crystal & space group & case & theory & remark & result \\
\hline
rhombohedral ZnInAsSe & R3m & - & SCAN & - & hole mass (harmonic mean over directions) 0.106 m_e \\
rhombohedral MgAl$_2$S$_4$ & R-3m & - & rev-vdW-DF2 & - & hole mass (harmonic mean over directions) 0.931 m_e; shear modulus (Hill average) 22.56 GPa; Young's modulus (Hill average) 57.44 GPa; elastic constant C11 108.6 GPa; elastic constant C12 40.74 GPa \\
AuTlCl4 & C2/m & - & HSE06 & doubtful & hole mass (harmonic mean over directions) 1.605 m_e \\
SnFI & Pnma & - & r²SCAN+rVV10 & doubtful: it relaxed to a cell whose proportions differ from the given one's by over 8% & hole mass (harmonic mean over directions) 0.684 m_e \\
tetragonal K$_3$In$_2$Br$_5$ & I4/mmm & (100) biaxial strain, ε = -1.2% & PBEsol & doubtful & hole mass (harmonic mean over directions) 0.381 m_e \\
Cs4KCuO2Te & P4/mmm & - & PBEsol & doubtful & hole mass (harmonic mean over directions) 1.993 m_e \\
tetragonal CSe$_2$ & P4$_2$/mnm & 0.5 GPa & PBEsol+D3(BJ) & doubtful & hole mass (harmonic mean over directions) 0.631 m_e \\
K2NiF4-type Ca$_2$GeO$_4$ & I4/mmm & (100)-plane biaxial strain: +1.5%, cell clamped out of plane & WC & - & hole mass (harmonic mean over directions) 1.265 m_e \\
monoclinic SrAuO$_2$ & C2/m & under uniaxial strain of -1% in the [010] direction & MS-B86bl & doubtful & hole mass (harmonic mean over directions) 1.524 m_e \\
rhombohedral BiAlO$_3$ & R3c & under uniaxial strain of +1.2% in the [11-20] direction & PBEsol & doubtful & hole mass (harmonic mean over directions) 1.497 m_e \\
orthorhombic Zn$_2$AlNS$_2$ & Cmc2$_1$ & - & r²SCAN & - & hole mass (harmonic mean over directions) 0.593 m_e \\
rhombohedral Bi$_4$SSe$_3$Te$_2$ & R3m & - & rev-vdW-DF2 & - & hole mass (harmonic mean over directions) 0.234 m_e \\